Calculated properties

PdNiGe in P4/nmm, no. 129 by r2SCAN+rVV10 → theoretical band-gap energy 0.0 eV